DFT results

Calculations on CrCo3 (I4/mmm) with MEAM (force field) yield a lowest optical phonon at the zone centre (negative if imaginary) of 169.5 cm⁻¹.